| formula | space group | case | theory | theoretical VBM–CBM gap [eV] |
|---|---|---|---|---|
| Ba2P(110) slab | Fd-3m | 11.6 Å thin film | HSE06 | 0.0 |
| BaSrTe2 | R-3m | - | HSE03 | 2.2 |